Compound & Space group & Method & Result \\
\hline
ZnCrN2 & I-42d & DFT (r2SCAN) & avg. Bader charge (Zn) 1.12 e; avg. Bader charge (Cr) 1.70 e; avg. Bader charge (N) -1.41 e \\
BaCaAs & I4/mmm, tetragonal & r²SCAN+rVV10 & cell volume per atom 32.0 Å³ per atom \\